Simulation summary

Cu2SSe3SiZn (space group Cm, #8) (+1.6% biaxial strain in the (001) plane) was studied in PBEsol, where its theoretical energy gap equals 0.5 eV.
CsH2K4RbTe2 (space group I4/mmm, #139) (-4.5% uniaxial strain along [110]) was studied in M08-SO, where its theoretical energy gap equals 4.6 eV.
LuNi2Sb2Y (space group P-4m2, #115) (1 + 1 superlattice) was studied in HSE06, where its theoretical energy gap equals 0.4 eV.
Within PBEsol, RbMg4P2As (space group P4/mmm) (+3.6% uniaxial strain along [100], other dimensions held) is found to have a theoretical energy gap of 1.1 eV.
Ga3O6Sc (space group R-3, #148) was studied in r2SCAN, where its theoretical energy gap equals 3.3 eV.
Within PBE0-1/3, Hf2N3Na (space group P-3m1, #164) is found to have a theoretical energy gap of 4.3 eV.
Within HSE06, KNbSe3 (space group Amm2, #38) (remark: doubtful: so small a gap may close between the k-points) is found to have a theoretical energy gap of 0.0 eV.
Within HSE06, NTiV (space group P3m1, #156) is found to have a theoretical energy gap of 0.0 eV.
Within PBEsol+SOC, AlOSr3 (space group Pm-3m, #221) is found to have a theoretical energy gap of 0.0 eV.
Within HSE06, K2PbF2Cl2 (space group I4/mmm) is found to have a theoretical energy gap of 4.5 eV.
RbCu3SSe (space group P3m1) was studied in HSE03, where its theoretical energy gap equals 2.5 eV.
Rb2ZnF4 (rubidium tetrafluorozincate) (space group I4/mmm, #139) (on the lattice of Rb2CdF4) was studied in HSE06, where its theoretical energy gap equals 6.3 eV.